With PBEsol, we obtain for Mg substituting for In (site 1 of 2) in Pt12PdIn3 in P4/mmm (1 in 6) a near-Fermi-level density of states (DOS, window half-width ≈ 0.4 eV) of 0.840 states/eV per atom. Calculations on the point defect Hg_{Zn} in BaZnIn3 in I4mm, No. 107 (1 of 5 replaced) with HSE06 yield a near-Fermi-level density of states (DOS, window half-width ≈ 0.4 eV) of 0.317 states/eV per atom. With r2SCAN, we obtain for the point defect Al_{In} in Hf3InN2 in P63/mmc, No. 194 (1 of 6 replaced) a near-Fermi-level density of states (DOS, window half-width ≈ 0.4 eV) of 0.402 states/eV per atom. Calculations on Mo substituting for W in WNi4 in I4/m (25% Mo) with HSE06 yield a near-Fermi-level density of states (DOS, window half-width ≈ 0.4 eV) of 0.548 states/eV per atom. With r2SCAN+SOC, we obtain for the point defect Si_{Bi} in PtAgBi2 in P-3m1, No. 164 (1 of 18 replaced) a near-Fermi-level density of states (DOS, window half-width ≈ 0.4 eV) of 0.364 states/eV per atom. Calculations on TaIr in Pmma with MS1 yield a near-Fermi-level density of states (DOS, window half-width ≈ 0.4 eV) of 0.750 states/eV per atom. Calculations on PdTa2Te6 in C2/m with HSE12s yield a near-Fermi-level density of states (DOS, window half-width ≈ 0.4 eV) of 0.191 states/eV per atom. With r2SCAN, we obtain for a neutral H interstitial in Sc4BiSb2 in I-42d (28-atom cell) a near-Fermi-level density of states (DOS, window half-width ≈ 0.4 eV) of 0.877 states/eV per atom. Calculations on the point defect Al_{Zn} in Ti4ZnN3 in P63/mmc, No. 194 (25% Al-doped) with r2SCAN yield a near-Fermi-level density of states (DOS, window half-width ≈ 0.4 eV) of 0.406 states/eV per atom. With r2SCAN+SOC, we obtain for a neutral In vacancy (6-fold site) in La2Zn2In3 in P21/m (28-atom cell) a near-Fermi-level density of states (DOS, window half-width ≈ 0.4 eV) of 0.467 states/eV per atom. Calculations on the point defect Mo_{Al} in AlB2 in P6/mmm, No. 191 (1 of 24 replaced) with r2SCAN (remark: doubtful) yield a near-Fermi-level density of states (DOS, window half-width ≈ 0.4 eV) of 0.126 states/eV per atom. Calculations on Cs2KCdF6 in C2/m, No. 12 with vdW-DF3-opt2 yield a near-Fermi-level density of states (DOS, window half-width ≈ 0.4 eV) of 0.571 states/eV per atom.